Simulation summary

At the ωB97M-V//ωB97X-D3(BJ) level, gaseous SnMeI2⁺ (cation of: diiodo(methyl)tin) shows a ground state multiplicity M of 1.

According to ωB97M-V//ωB97X-D3(BJ), gaseous MoCl4(OMe)⁻ (anion of: tetrachloro(methoxo)molybdenum) has a ground state multiplicity M of 3.

According to ωB97M-V//ωB97X-D3(BJ), gaseous Rh(allyl)(CO)⁺ (cation of: (allyl)(carbonyl)rhodium) has a ground state multiplicity M of 2.

At the ωB97M-V//ωB97X-D3(BJ) level, gaseous AlClBr⁻ (anion of: bromochloroaluminium) shows a ground state multiplicity M of 1.

At the ωB97M-V//ωB97X-D3(BJ) level, gaseous Ge(SiH3)2 (name: bis(silyl)germanium) shows a ground state multiplicity M of 1.

According to ωB97M-V//ωB97X-D3(BJ), gaseous Co(MeCp)H⁺ (rearranged, cation of: hydrido(methylcyclopentadienyl)cobalt) has a ground state multiplicity M of 3.

According to ωB97M-V//ωB97X-D3(BJ), gaseous FeO(OH)2⁺ (cation of: dihydroxooxoiron) (remark: a ground state's spin is unsure; spin-contaminated) has a ground state multiplicity M of 4.

According to ωB97M-V//ωB97X-D3(BJ), gaseous Mo(NHSiH2NHSiH2Cl)Cl4 has a multiplicity of the most stable spin state of 2.

According to ωB97M-V//ωB97X-D3(BJ), gaseous MoCl2⁻ (anion of: molybdenum dichloride) has a ground state multiplicity M of 6.

At the ωB97M-V//ωB97X-D3(BJ) level, gaseous SrBr⁻ (anion of: strontium monobromide) shows a ground state multiplicity M of 1.

At the ωB97M-V//ωB97X-D3(BJ) level, gaseous PbMe⁻ (anion of: methyllead) shows a ground state multiplicity M of 3.

According to ωB97M-V//ωB97X-D3(BJ), gaseous WF2Cl⁺ (cation of: chlorodifluorotungsten) (remark: a ground state's spin is unsure) has a ground state multiplicity M of 3.